Computed values

Task: estimate the DD-RSH-CAM result for Au on Si's site in zinc-blende GeSi in F-43m.
Answer: highest thermodynamically stable charge state 1 e and lowest value of q among the stable charge states -1 e